Simulation summary

DD-RSH-CAM predicts that the Ar interstitial (Ar_{i}) in rutile TiO2 (remark: the carriers may be the host's own; a lower state may be missing; the guest may have taken a host atom's site; this method missed its lab check) has a (+2/0) level relative to the valence band maximum of 2.26 eV and a (+2/0) level's depth below the conduction band minimum of 1.81 eV.

G0W0 from r²SCAN + r²SCAN relaxation energies gives Ca on C's site in C in Fd-3m (remark: the host's gap may be too narrow; not converged with the cell's size; not checked against measurements) a (0/-1) level relative to the valence band maximum of 2.75 eV.

dielectric-dependent range-separated hybrid r²SCAN predicts that S on Mo's site in free-standing monolayer MoS2 (2H) under 4% biaxial tension (remark: such values missed their lab check) has a (0/-1) level relative to the valence band maximum of 1.44 eV, a (0/-1) level's depth below the conduction band minimum of 0.32 eV and an ε(0/-1) vs. vacuum of -4.92 eV.

DFT-r2SCAN predicts that an Al atom occupying a Zr lattice site (Al_{Zr}) in monoclinic ZrO2 in #14 (total magnetization (μB): 1 for q = 0, 0 for q = -1) (remark: the same atoms are lower as another defect; this method missed its lab check) has a (0/-1) level relative to the valence band maximum of 0.26 eV and a (0/-1) level's depth below the conduction band minimum of 3.89 eV.

DFT-HSE06 predicts that a Rh atom occupying a Si lattice site (Rh_{Si}) in 3C-SiC (remark: less sure for a partly filled d or f shell; a lower state may be missing; a charge may not be stable) has a (0/-1) level relative to the valence band maximum of 2.18 eV and a (0/-1) level's depth below the conduction band minimum of 0.05 eV.

G0W0 from r²SCAN + r²SCAN relaxation energies predicts that a Se atom occupying an O lattice site (Se_{O}) in α-Al2O3 in #167 (remark: a charge may not be stable; an unsure finite-size correction; the carriers may be the host's own; the host's gap may be too narrow; not converged with the cell's size; not checked against measurements) has a (+6/+5) level relative to the valence band maximum of 0.63 eV.

DD-r²SCAN predicts that an Ag atom occupying a Ga lattice site (Ag_{Ga}) in β-Ga2O3 (Ga site with 6 O ligands, mean bond length 2.00 Å, net spin moment 1 μB when the charge is +1 and 2 μB when it is 0) has a (+1/0) level relative to the valence band maximum of 1.46 eV and a (+1/0) level's depth below the conduction band minimum of 4.08 eV.

dielectric-dependent range-separated hybrid r²SCAN predicts that Sb adatom on freestanding monolayer 1T-PtS2 (remark: a charge is only barely stable; such values missed their lab check) has a (+2/+1) level relative to the valence band maximum of 0.00 eV, a (+2/+1) level's depth below the conduction band minimum of 3.16 eV and an ε(+2/+1) vs. vacuum of -7.26 eV.

rev-vdW-DF2 gives substitutional W at one Se site next to a vacant Se site in the same Se plane of freestanding single-layer 2H-WSe2 (remark: such values missed their lab check) a (+2/+1) level relative to the valence band maximum of -0.64 eV, a (+2/+1) level's depth below the conduction band minimum of 2.24 eV, an ε(+2/+1) vs. vacuum of -5.95 eV, a (+1/0) level relative to the valence band maximum of 0.12 eV, a (+1/0) level's depth below the conduction band minimum of 1.47 eV and an ε(+1/0) vs. vacuum of -5.19 eV.

G0W0 from r²SCAN + r²SCAN+rVV10 relaxation energies predicts that a Sn atom occupying an As lattice site (Sn_{As}) in monoclinic As2Se3 in #14 (4e site, 3-fold Se coordination, ⟨d⟩ = 2.42 Å) (remark: a charge may not be stable; not converged with the cell's size; not checked against measurements) has a (+1/0) level relative to the valence band maximum of 0.68 eV and a (0/-1) level relative to the valence band maximum of 0.82 eV.

DFT-HSE06 predicts that a-InGaZnO (In:Ga:Zn = 1:3:2) with one O atom replaced by N (O site originally coordinated by Ga (1.87 Å) and two In (2.07 and 2.07 Å)) (remark: a learned potential made the glass; not checked against measurements, and a related check on crystals missed; one site in one model) has a (+1/-1) level relative to the valence band maximum of 1.56 eV.

r²SCAN with HSE06 band edges + a hydrogenic model with r²SCAN's band mass predicts that substitutional P (P_{Ge}) in diamond-cubic Ge (remark: an unsure finite-size correction; spin-orbit coupling matters here, and is left out; too shallow, from the light mass at Γ; not converged with the cell's size; this method missed its lab check) has a (+1/0) level relative to the valence band maximum of 0.76 eV and a (+1/0) level's depth below the conduction band minimum of 0.00 eV. Experiment gives Ge (Fd-3m) a defect level below the conduction band of 0.012 eV (for P, shallow donor) and a defect level below the conduction band of 12 meV (for P, donor ground state).

r²SCAN+rVV10 + spin-orbit coupling gives substitutional Pd on the S site in freestanding 1T-SnS2 monolayer (remark: such values missed their lab check) a (+1/0) level relative to the valence band maximum of 0.37 eV, a (+1/0) level's depth below the conduction band minimum of 1.59 eV and an ε(+1/0) vs. vacuum of -6.74 eV.

r²SCAN with HSE06 band edges predicts that a Ce atom occupying a Si lattice site (Ce_{Si}) in alpha-Si3N4 (substitutional on Wyckoff letter c (multiplicity 6), nitrogen coordination number 4, mean neighbour distance 1.74 Å) (remark: less sure for a partly filled d or f shell; the host's gap may be too narrow; not checked against measurements) has a (+1/0) level relative to the valence band maximum of 0.52 eV, a (+1/0) level's depth below the conduction band minimum of 5.61 eV, a (0/-1) level relative to the valence band maximum of 3.05 eV, a (0/-1) level's depth below the conduction band minimum of 3.08 eV, a (-1/-2) level relative to the valence band maximum of 5.41 eV and a (-1/-2) level's depth below the conduction band minimum of 0.72 eV.

DFT-HSE06 gives substitutional N on the O site in amorphous In-Zn-O (In:Zn = 1:1) (parent site O, CN = 4: Zn (1.93 Å), In (2.11, 2.13, 2.62 Å)) (remark: a learned potential made the glass; not checked against measurements, and a related check on crystals missed; one site in one model) a (+1/-1) level relative to the valence band maximum of 1.27 eV.

r²SCAN with HSE06 band edges + a polaron self-interaction correction predicts that a Nb atom occupying a Bi lattice site (Nb_{Bi}) in Aurivillius-phase SrBi2Ta2O9 in #36 (remark: less sure for a partly filled d or f shell; the host's gap is unsure) has a (+2/+1) level relative to the valence band maximum of 3.32 eV and a (+2/+1) level's depth below the conduction band minimum of 0.45 eV.